Crystal, Symmetry, Method, Remark, Charge-carrier thermal conductivity LσT at room temperature calculated with r²SCAN [W m-1 K-1], K/G, Transverse elastic wave velocity vt [km/s], vm [km/s], Debye temperature TD [K], Minimum lattice thermal conductivity [W m-1 K-1]
SrCaNiGa, "R3m, No. 160", r2SCAN+rVV10, "metallic, and in good metals electrons carry most of the heat", 27, 6.52, 1.08, 1.22, 119, 0.30